Calculated properties

1. Rb2K2OBr2 [I4/mmm]: hybrid DFT (HSE06) (remark: doubtful) hole mass (harmonic mean over directions) 1.677 m_e
2. In2Ga4As5Sb [Pm], neutral arsenic-on-gallium antisite (As_Ga) (site 2 of 4), 24-atom cell, from the pure elements: GAM formation energy 1.56 eV
3. Ir2RhNiAl4 [P4mm], neutral aluminum-site vacancy (V_Al) (next to 6 Al, 4 Ir and 4 Ni), 32-atom cell: DFT (r2SCAN) mean outward shift of the defect site's first shell of neighbours -0.020 Å, largest shift of a host atom 0.087 Å
4. NiBiTe [P3m1], (11-20) surface, 16.0 Å film: DFT (r2SCAN) density of states within about 0.2 eV of the Fermi level 0.433 states/eV per atom